Computed values

We ran HSE06 hybrid DFT on La5Ir2Zn5 [C2/m, No. 12] and found that its density of states within about 0.4 eV of the Fermi level is 0.691 states/eV per atom. When a neutral vacancy on the oxygen sublattice (VO) (4-fold site) in KLa2TaO6 [R3, No. 146] (30-atom cell, from the pure elements) is calculated with GGA-PBEsol (remark: doubtful: the cell isn't fully relaxed), the defect formation energy is 6.2 eV.